{"formula": "alpha-PdCl2(110)", "case": "top Pd atom (originally bonded to 4 Cl) carrying 1 hfac (the surface has 1 Cl fewer), 1.55 nm² surface cell", "xc": "r²SCAN+rVV10", "QTAIM charge of the Pd atom [e]": 0.82, "combined Bader charge of the ligands [e]": -0.38, "outward displacement of the Pd atom [Å]": 0.21, "shortest Pd-surface bond distance, d_min [Å]": 2.31, "number of surface bonds retained by the Pd atom": 3}
{"formula": "ordered Mg0.25Zn0.75Se", "sg": "P-43m", "case": "point defect Pd_Zn, ordered alloy", "xc": "r2SCAN", "remark": "this charge state isn't settled", "QTAIM charge of the Pd atom with the defect in the +1 charge state [e]": 0.37}
{"formula": "rhombohedral Sb2Te3", "sg": "R-3m", "case": "point defect Pd_Sb", "xc": "r²SCAN+rVV10", "QTAIM charge of the Pd atom with the defect in the -1 charge state [e]": -0.07, "QTAIM charge of the Pd atom with the defect in the -3 charge state [e]": -0.29}
{"formula": "YAl3N4", "sg": "Cm", "case": "Pd on Y's site, an ordered alloy", "xc": "r2SCAN", "QTAIM charge of the Pd atom with the defect in the +3 charge state [e]": 0.40, "QTAIM charge of the Pd atom with the defect in the +2 charge state [e]": 0.87, "QTAIM charge of the Pd atom with the defect in the -1 charge state [e]": 0.46, "QTAIM charge of the Pd atom with the defect in the -2 charge state [e]": 0.09, "QTAIM charge of the Pd atom with the defect in the -3 charge state [e]": -0.40}
{"formula": "B4C", "sg": "Cm", "case": "point defect Pd_i", "xc": "r2SCAN", "QTAIM charge of the Pd atom with the defect in the +2 charge state [e]": -0.09, "QTAIM charge of the Pd atom with the defect in the +1 charge state [e]": -0.02, "QTAIM charge of the Pd atom with the defect in the 0 charge state [e]": -0.12, "QTAIM charge of the Pd atom with the defect in the -2 charge state [e]": 0.01}
{"formula": "ordered AlSb0.75As0.25", "sg": "P-43m", "case": "point defect Pd_Al, ordered alloy", "xc": "r²SCAN+rVV10", "remark": "this charge state isn't settled", "QTAIM charge of the Pd atom with the defect in the -1 charge state [e]": -0.31}